First-principles data

Be4 N4 Si1 (space group Pmma, #51) by r2SCAN → density 3.02 g/cm³, energy above competing phases 41 meV/atom, cohesive energy 5.59 eV/atom
lithium cadmium germanide Li2CdGe (space group Fm-3m, #225), (100) surface by r²SCAN+D4 → work function 3.03 eV
O7 Ru1 Te1 Ti1 (space group P2_1/c, #14) by r²SCAN+rVV10 → density 5.88 g/cm³, energy above competing phases 61 meV/atom, cohesive energy 5.14 eV/atom
thiospinel CuV2S4 by r²SCAN+rVV10 → density 4.12 g/cm³, energy above competing phases 13 meV/atom, cohesive energy 4.77 eV/atom, states at Fermi level 0.52 per eV per atom; vs experimental value: density 4.12 g/cm³ (spinel, X-ray density)
Al1 O4 P1 (space group P-4m2, #115) by r2SCAN → magnetic moment 0.00 μB per atom
bismuth nickel hafnium oxide Bi2NiHfO6 (space group P2_1/c, #14) by r²SCAN+U+rVV10 → volume 14.2 Å³ per atom
gallium hafnium tantalum nitride Ga2HfTaN5 (space group Pca2_1, #29) by r2SCAN → density 8.69 g/cm³, energy above competing phases 103 meV/atom, cohesive energy 5.93 eV/atom
BaCaPtAs2 (space group C2/m) by r2SCAN → density 6.39 g/cm³, energy above competing phases 68 meV/atom, cohesive energy 4.25 eV/atom, states at Fermi level 0.27 per eV per atom
cadmium beryllium oxide Cd3Be2O5 (space group Cmcm, #63) by r2SCAN → formation energy -1.71 eV per atom
ZrWTe4 (space group P312) by r²SCAN+rVV10 → theoretical band gap 0.00 eV
V2MoO7 (space group P21/c) by r²SCAN+U+rVV10 → formation energy -2.20 eV per atom
strontium manganese gallium oxide SrMnGa2O6 (space group Pnma, #62) by r²SCAN+U → theoretical band gap 2.07 eV
lithium samarium yttrium telluride LiSm2YTe5 (space group C2/m, #12) by r²SCAN+rVV10 → formation energy -1.62 eV per atom
ScMgCF (space group P63mc), (10-10) surface by r2SCAN → surface energy 1.22 J/m²
Al2 Cu1 O6 Sb1 (space group P3, #143) by r²SCAN+rVV10 → density 5.57 g/cm³, energy above competing phases 76 meV/atom, cohesive energy 5.44 eV/atom
Co2IrBi (space group P-3) by r²SCAN+rVV10 → density 13.26 g/cm³, energy above competing phases 151 meV/atom, cohesive energy 4.90 eV/atom, states at Fermi level 0.64 per eV per atom